DFT results

Calculations on ordered CuIn0.5Ga0.5Te2 [I-4] with r²SCAN+rVV10 yield a minimum Cu–Te interatomic distance of 2.56 angstrom, a minimum Ga–Te interatomic distance of 2.65 angstrom and a minimum In–Te interatomic distance of 2.80 angstrom.
Calculations on electrons in the conduction band of PdBiSbO6 [P312] with HSE06 + spin-orbit coupling yield a maximum power factor divided by relaxation time at 300 K with a Seebeck coefficient magnitude of at least 100 μV/K of 2.8 ×10¹⁰ W/(m K² s), a maximum power factor divided by relaxation time at 600 K with a Seebeck coefficient magnitude of at least 100 μV/K of 7.7 ×10¹⁰ W/(m K² s) and a maximum power factor divided by relaxation time at 900 K with a Seebeck coefficient magnitude of at least 100 μV/K of 20 ×10¹⁰ W/(m K² s).
With DFT (r2SCAN), we obtain for Cu2SrO2 [I41/amd] a square root of the c-axis mean-square displacement (MSD) of Sr at 298 K of 0.082 angstrom, a Sr RMS displacement ⊥ c at 298 K of 0.103 angstrom, a square root of the c-axis mean-square displacement (MSD) of Cu at 298 K of 0.129 angstrom, a Cu RMS displacement ⊥ c at 298 K of 0.110 angstrom, a square root of the c-axis mean-square displacement (MSD) of O at 298 K of 0.091 angstrom and an O RMS displacement ⊥ c at 298 K of 0.123 angstrom.
Calculations on hole transport in SnAg4P10 [R3m] with r²SCAN + spin-orbit coupling (remark: The undoped crystal's own electrons and holes change the coefficient by 10 μV/K or more up to 10²⁰ per cm³ at 300 K, up to 10²⁰ at 600 K and up to 10²⁰ at 900 K, and the second set's often at heavier doping and lower temperature too. Those values, of which some even have their sign reversed, hang on the overlap, and on giving electrons and holes the same relaxation time. r2SCAN can close a real gap. HSE06 gives these bands no gap) yield a thermoelectric power (TEP) at 900 K with doping of 1e+18 per cubic centimetre of -11 μV/K, a thermoelectric power (TEP) at 900 K with doping of 1e+19 per cubic centimetre of -6 μV/K, a thermoelectric power (TEP) at 900 K with doping of 1e+20 per cubic centimetre of 33 μV/K and a thermoelectric power (TEP) at 900 K with doping of 1e+21 per cubic centimetre of 73 μV/K.
Calculations on PtP2S6 [R3] (T/K = 300) with r²SCAN+rVV10 yield a κL along a in a single 100 nm grain of 6.9 W m⁻¹ K⁻¹, a grain-interior phonon thermal conductivity parallel to b at 100 nm grain size of 6.9 W m⁻¹ K⁻¹ and an intragranular κ_lat along the c axis (grain size 100 nm) of 1.0 W m⁻¹ K⁻¹.
With r²SCAN + spin-orbit coupling, we obtain for electrons in the conduction band of ordered CuGa0.5Al0.5Se2 [I-4] a maximum power factor per unit relaxation time (PF/τ) at 300 K of 1.4 ×10¹⁰ W/(m K² s), a maximum power factor per unit relaxation time (PF/τ) at 600 K of 6.7 ×10¹⁰ W/(m K² s) and a maximum power factor per unit relaxation time (PF/τ) at 900 K of 15 ×10¹⁰ W/(m K² s).
With DFT (r2SCAN), we obtain for SrZrN2 [R-3m] an ε_inf of 9.07, a phonon contribution to the static permittivity of 169, a refractive index n of 3.01, a Δn of 0.210, a sub-gap reflectivity R of 0.251 and an electronic dipole polarizability of 10.1 Å³ per formula unit.
With DFT (r2SCAN), we obtain for Rh2S3 [Pbcn] (at 300 K) a phonon frequency below which 50% of the heat is carried for a grain size of 100 nm of 104 1/cm and a phonon frequency below which 90% of the heat is carried for a grain size of 100 nm of 170 1/cm.